First-principles data

C (Fd-3m), B on C's site next to a vacancy of C, charge 0, spin 1/2, about Cs symmetry, nucleus: B with 3 C at 1.55 Å, part of the defect, 2.69 Å from the atom with the most spin
functional: r2SCAN on HSE06 geometries
remark: may be spin-contaminated; in a test radical the isotropic part was over 25% off the all-electron value
isotropic component of the boron-11 hyperfine interaction: -5.44 MHz
¹¹B anisotropic hyperfine constant b (A∥ = a + 2b): -1.17 MHz

hcp Ru(0001) with 7.9 Ti atoms per nm², deposited at random and annealed, mean of 2 samples, 101 Å² surface cell
functional: r2SCAN + Boltzmann transport
remark: this method missed its lab check; the added atoms have clustered; the samples are probably one ordered structure
surface diffuseness 1 − p (0 = fully specular): 0.750
dρ/d(1/t) per surface in the thick-film limit: 5.37 μΩ cm nm

polar orthorhombic (Pca21) Hf0.5Zr0.5O2 with Ba on 3.12% of the cation sites and compensating vacancies on 1.56% of the O sites, stress-free, one quasi-random Zr16Hf15BaO63 cell, single domain, axis 1 the long one and 3 along the polarization as counted from fluorite
functional: GGA-PBEsol
remark: not checked against measurements
piezoelectric stress coefficient e33: -1.43 C/m²
piezoelectric stress coefficient e31: -1.52 C/m²
piezoelectric stress coefficient e32: -1.72 C/m²
piezoelectric stress coefficient e15: -0.25 C/m²
piezoelectric stress coefficient e24: 0.64 C/m²

SiO2 film on the Si(001) substrate in model 3, added F atom (bonded to 1 Si at 1.61 Å; 0.5 Å into the amorphous SiO2 from the interface) at a Si dangling bond (backed by three Si, a model of the Pb1 centre) with added F (charge 0; 0.2 Å into the Si from the interface) in a stack
functional: r2SCAN ΔSCF on HSE06 geometries
remark: atoms' shifts narrowly missed their lab check; one small model of the interface
EB(F 1s) relative to the Si VBM, calibrated with one experimental line: 685.15 eV

amorphous HfO2 with 6.7 OH per nm², inhibitor layer of diethyl sulfide (bound by Et2S → Et2S*), 1.19 nm² cell
functional: rev-vdW-DF2//r2SCAN+rVV10
remark: r2SCAN+rVV10 missed its lab check on layers' densities and losses; one patch of a glass that a learned potential made; this layer may not form
differential reaction energy per molecule between coverages of 0 and 0.8 nm⁻²: -1.03 eV
differential reaction energy per molecule between coverages of 0.8 and 1.7 nm⁻²: -0.58 eV
differential reaction energy per molecule between coverages of 1.7 and 2.5 nm⁻²: -0.67 eV

aqueous etch step in which acid hydrolysis with H3O⁺ breaks the Si-N bond of SiF2-NH in silicon nitride modeled as the ring cluster SiF2NH(SiH2NH)2, microsolvated by 3 additional waters, etchant at 1 mol L⁻¹, second alternative to the lowest-energy path found, associative mechanism
functional: PBE0-D3(BJ)/SMD//B3LYP-D4
remark: this method missed its lab check; rough, as a constrained structure stands in for a saddle; ωB97M-V's Si-N barriers are far below those from measured etch rates
ΔG‡(25 °C, largest rise from reactants or any earlier minimum): 66.6 kJ mol⁻¹

NH2/NH-terminated β-Si3N4(0001) with 6.0 NH2 nm⁻² and 6.0 NH nm⁻², F atom (in C5HF6O2, which has no bond to the surface; bonded to C; one of 6 alike) of reacted hexafluoroacetylacetone (enol) (split into C5HF6O2 (with no bond to the surface) and H (on N)), at a coverage of 0.67/nm²
functional: r2SCAN+rVV10
remark: other products may be lower
bonded F–C distance: 1.34 angstrom
height z (z = 0 at the top heavy atom of the adsorbate-free surface): 3.4 angstrom

an isolated pair of neutral Ti and Ag atoms, lowest electronic state found, classical scattering by the repulsive part of the potential, by centre-of-mass energy
functional: scalar-relativistic ωB97M-V
remark: not checked against measurements
σm at 100 eV: 4.04 Å²
σm at 300 eV: 2.49 Å²
σm at 1000 eV: 1.38 Å²
σm at 3000 eV: 0.710 Å²

C2H2 adsorbed on the O-precovered Al-terminated θ-CuAl2(001) surface (13.7 O atoms/nm²), supercell area of 1.46 nm²
functional: optB88-vdW//rev-vdW-DF2
remark: the same calculation in rev-vdW-DF2 missed its lab check on clean surfaces; the surface itself rearranges; the layer rearranges into a lower form than its reference; an adsorbed state may be short-lived; the layer has a lower arrangement that the search missed; may include a further rebuilding of the surface
adsorption energy ΔE_ads (exothermic negative): -1.41 eV
shift in adsorption energy vs. the clean surface (positive if weaker): 0.84 eV

the gas-phase reaction NbF5 + H2O → NbF4(OH) + HF
functional: PBE0-D3(BJ)
remark: not checked against measurements
298 K reaction enthalpy: 24.8 kJ mol⁻¹
molar reaction entropy Δ_rS_m at 298 K and 1 bar: 8 J/(mol K)

CH2CHCH* dissociation to CHCHCH* + H* on the HfN(100) surface exposing both Hf and N
functional: harmonic transition-state theory on RPBE//rev-vdW-DF2
remark: the program warned about an electronic state
log10 kf(200 °C) in s⁻¹: 2.6
log10 kf(300 °C) in s⁻¹: 4.4
log10 kf(400 °C) in s⁻¹: 5.6
log10 of the site-normalized backward rate constant in s⁻¹ at unit coverages, 300 °C: 5.1

hydrogenated amorphous silicon carbide (a-SiC:H, 42 at.% H, Si40C44H60 cell), reaction Si-C + H2O → Si-OH + H-C of one molecule with one Si-C bond, at one 1.91 Å bond picked for a low product, with the attacked Si bonded to 1 H and 3 C, and the leaving C to 1 H and 3 Si at angles of 101°, 103° and 131° to the bond, in the product
functional: r2SCAN+rVV10
remark: the glass is a bond-switching model
Si···C separation of the attacked centre and the leaving atom: 3.52 angstrom
Si···O separation of the attacked centre and the guest molecule's O: 1.65 angstrom
d(O_molecule–H_transferred): 2.50 angstrom
distance between the leaving-group carbon and the transferring hydrogen: 1.09 angstrom

an adlayer of CN on Mo/Si-terminated tetragonal MoSi2(110), 1.25 nm² cell
functional: rev-vdW-DF2
remark: not checked against measurements; at best metastable in rev-vdW-DF2
mean formation energy per adsorbate at 8.0 per nm², referenced to CH4(g), NH3(g) and H2(g): 2.69 eV

gaseous HfCp(OH)2, name: (cyclopentadienyl)dihydroxohafnium
functional: ωB97M-V without VV10//ωB97X-D3(BJ)
μ: 0.22 D

the gas-phase reaction [InH2(vinyl)]2 → 2 InH2(vinyl)
functional: CCSD(T)//PBE0-D3(BJ)
remark: not checked against measurements
dissociation enthalpy (T = 298 K): 88.7 kJ mol⁻¹

ordered Hf0.5Zr0.5O2 (#7), defect pair of O-site C and O-site F, polar orthorhombic phase, Hf and Zr in alternate (001) planes, charge -1, on the O site with 2 Hf at 2.12 to 2.24 Å and 2 Zr at 2.15 to 2.26 Å and the O site with 2 Zr at 2.03 to 2.16 Å and 1 Hf at 2.13 Å, atom: C with 2 Zr at 2.10 to 2.15 Å, 2 Hf at 2.11 to 2.15 Å, 1 F at 2.59 Å and 2 O at 2.64 to 2.66 Å, part of the defect
functional: r²SCAN
C Bader charge q (ground state): -1.78 e

Mo(110) (clean surface), chlorotrimethylsilane adsorbed, surface cell area 1.12 nm²
functional: r2SCAN+rVV10
shortest adsorbate–surface Cl–Mo distance (Cl of the adsorbate, Mo of the surface): 2.64 angstrom
maximum relative elongation of the molecule's Si–Cl bonds on adsorption: 3 %
Bader charge of the adsorbate: -0.06 e

Cu (#225), random substitution of copper by silicon, N_defects/N_sites = 12.0/100
functional: GGA-PBEsol
r.m.s. atomic displacement √⟨u²⟩ relative to the lattice sites: 0.05 angstrom
largest principal strain against the perfect crystal at equal volume (in any cell, uncertain by up to 2 points): 0.4 %

gas-phase dissociative ionization e⁻ + ZnH(OMe) → Zn(OMe) + H⁺ + 2 e⁻
functional: PBE0-D3(BJ)//ωB97X-D3(BJ)
remark: not checked against measurements
Eth (thermochemical, 0 K): 16.93 eV

structurally rearranged OH-functionalized amorphous InGaZnO4 surface following OH-to-Cl ligand exchange at 0.9 nm⁻², 1.16 nm² supercell
functional: r2SCAN+rVV10
remark: from a provisional projection; one patch of a glass that a learned potential made
arithmetic mean of the Cl-In ICOHP over added Cl atoms bonded to 1 In: -5.31 eV
mean Cl-In bond order (ICOBI) for added Cl bonded to 1 In: 0.71

alpha-Ga2O3, Ga-site Al, charge state q = 0
functional: r²SCAN
Al–O interatomic distance (3 closest O neighbours): 1.88 angstrom
spring constant along the Al–O axis for each of the 3 nearest O atoms: 4.9 eV/Å²
aluminum–oxygen separation for the 4th to 6th closest neighbouring oxygen atoms: 1.99 angstrom
Al–O stretching force constant for the 4th to 6th nearest O atoms: 1.0 eV/Å²

an adatom of Ge on free-standing monolayer GeSe (puckered)
functional: r2SCAN+rVV10+SOC
remark: such values missed their lab check
double donor level (+2/+1) above Ev: -0.19 eV
double donor level (+2/+1) below Ec: 1.76 eV
(+2/+1) charge transition level relative to the vacuum level: -5.16 eV

tetragonal ZrO2:Gd,Ta (P42/nmc, 12.5% Gd and 12.5% Ta relative to all cations), relaxed lattice parameters and positions (zero stress), one Zr24Gd4Ta4O64 SQS, no configurational averaging
functional: GGA-PBEsol
remark: the same calculation in r2SCAN+rVV10 missed its lab check
εr^S (static, mean): 38.3
smallest principal component of the clamped static dielectric tensor: 26.0
second-largest principal static permittivity at constant strain: 43.6
largest principal low-frequency dielectric constant, clamped (fixed strain): 45.2

gaseous Al2C12H38N4 in the saturated vapor over solid Al(tmeda)H3, chain structure, P21/c, Z = 4 (primitive cell)
functional: r2SCAN+rVV10//rev-vdW-DF2
remark: the same calculation in rev-vdW-DF2 missed its lab check on differences between like compounds; melting and decomposition are ignored
amount fraction at the temperature at which the equilibrium vapour pressure is 1 Torr: 1.9e-05

wurtzite Al0.75Sc0.25N doped with Be on 12.5% of cation sites and charge-compensated by vacancies on 4.17% of the N sites, relaxed lattice parameters and positions (zero stress), one Al30Sc12Be6N46 SQS, no configurational averaging
functional: DFT-LDA
piezoelectrically stiffened longitudinal sound velocity along the c axis: 8.40 km/s

c-In2O3, In-site Mg, C2 site of the In sublattice, net charge +1, 1x10^20 defects per cm^3, ignoring scattering by free electrons and holes
functional: r2SCAN + T-matrix and Boltzmann transport
remark: this method missed its lab check on dopants that give free carriers
mode-averaged phonon scattering rate at 0.5 THz due solely to defect-induced mass disorder: 0.0095 ns⁻¹
mode-averaged phonon scattering rate at 1 THz due solely to defect-induced mass disorder: 0.14 ns⁻¹
mode-averaged phonon scattering rate at 1.5 THz due solely to defect-induced mass disorder: 0.67 ns⁻¹
mode-averaged phonon scattering rate at 2 THz due solely to defect-induced mass disorder: 2.0 ns⁻¹
mode-averaged phonon scattering rate at 3 THz due solely to defect-induced mass disorder: 9.3 ns⁻¹
mode-averaged phonon scattering rate at 4 THz due solely to defect-induced mass disorder: 32 ns⁻¹

bare W(110) slab, N atom (in C6H18HfN3; bonded to 2 C and Hf) of the adsorbed product of the step Hf(NMe2)4 → Hf(NMe2)3* + NMe2*, at a coverage of 0.88/nm²
functional: r2SCAN+rVV10
remark: the product may have lower forms
bonded N–C distance: 1.45 angstrom
bonded N–Hf distance: 2.05 angstrom
height z (z = 0 at the top heavy atom of the adsorbate-free surface): 4.1 angstrom

dissociative electron attachment to gas-phase InFBr2 yielding InFBr⁻ + Br
functional: CCSD(T)//ωB97X-D3(BJ)
remark: not checked against measurements
Eth (thermochemical, 0 K): -0.16 eV

elementary step HCOO* + * → HCO* + O* on Rh(211)
functional: harmonic transition-state theory on rev-vdW-DF2
remark: this method missed its lab check on barriers
log10 kf(200 °C) in s⁻¹: -2.3
log10 kf(300 °C) in s⁻¹: 0.3
log10 kf(400 °C) in s⁻¹: 2.0
log10 of the site-normalized backward rate constant in s⁻¹ at unit coverages, 300 °C: 3.5

monoclinic (P21/c) ZrO2 with La on 12.5% of the cation sites and compensating vacancies on 3.12% of the O sites, with the dopants filling adjacent cation planes in turn, normal to the polar phase's a axis, no external stress, supercell composition Zr28La4O62
functional: DFT-LDA
remark: not checked against measurements
calculated energy gap (counting any defect levels): 3.34 eV

adsorbed BH3 on the NH-terminated TiN(111) surface, with NH groups occupying all of the next N positions, non-dissociative adsorption, θ = 1.08 nm⁻²
functional: vdW-DF2
remark: not checked against measurements; an idealized termination; a bond of the surface opens
adsorption energy relative to ½ B2H6: 0.02 eV

substitutional Sb at the Ir site 3.5 Å below the Si-terminated IrSi(011) surface, axis convention b < a < c
functional: BEEF-vdW on rescaled rev-vdW-DF2 geometries
remark: the same calculation in rev-vdW-DF2 missed its lab check on pure metals; a whole plane shifted sideways, so it may depend on the slab's size; metastable, as a structure with a displaced host atom lies lower
E_form(Sb_Ir) with respect to SbH3(g) − 3/2 H2(g) and solid Ir: 1.54 eV